DFT results

HSE06 with independent particles gives Ta2Ir2InSb [I-42d] (wavelength: 365) a HSE06 absorption coefficient at 365 nm of 100.92 per μm and an ε∞ (HSE06-IPA) of 14.73.